DFT results

interstitial O near the interface of amorphous HfO2 on amorphous InGaZnO4, 0.0 Å into the amorphous HfO2 from interface 1, bonded to 2 O at charge +2, bonded to 1 Ga + 1 Hf + 1 Zn at charge -2 | r2SCAN (remark: one site in one model; one charge is only metastable; the glass itself may hold the carrier; its depth differs with its charge; the same calculation in HSE06 missed its lab check) | Fermi level above the amorphous InGaZnO₄ VBM at which charge states +2 and +1 have equal formation energy -0.10 eV